formula	case	functional	remark	result
TaI2* dissociation to TaI* + I* over Al-precovered, Al-terminated Al3Ta(110) (17.2 adatoms/nm²)	periodic surface cell of 1.4 square nanometres	optB88-vdW//rev-vdW-DF2	the same calculation in rev-vdW-DF2 missed its lab check on clean surfaces' barriers; the surface itself rearranges; an adsorbed state may be short-lived; the top lies below the separated reactants or products	forward activation barrier from the adsorbed reactant 0.37 eV
the reaction N2H4* → 2 NH2* on Rh(211) precovered with 9.4 NH per nm²	1.07 nm² cell	rev-vdW-DF2	this method missed its lab check on clean surfaces' barriers; the barrier may be too high, as the path starts above the reactants' lowest state; the layer rearranges into a higher form than its reference, and a lower one may exist; any barrier to entering the layer is left out	TS energy vs. gas-phase reactant 0.14 eV